The band of the wag of NH2 bonded to Hf and Si (the lower in wavenumber of 2 such; one mode per cell) at the reacting site after the step N-H* + HfCl4 → N-HfCl3* + HCl on α-cristobalite SiO2(101) with 4.9 NH2 per nm² (1.6 nm² cell) was studied in GGA-PBEsol (remark: not checked against measurements; one of several forms of this termination; the product may have lower forms), where its infrared intensity (per cell, field normal to the surface) equals 2.9 km/mol.

The band of the rock of SiH2 bonded to Cl and Sn (one mode per cell) at the reacting site after the step SiH2Cl2(g) → SiH2Cl* + Cl* (at the two atoms of one dimer (bare Si and bare Sn)) on Si(001)-2×1 with all other surface sites capped by H (in-plane cell area of 2.4 nm²) was studied in GGA-PBEsol (remark: not checked against measurements; the product may have lower forms), where its infrared intensity (per cell, field normal to the surface) equals 0.1 km/mol.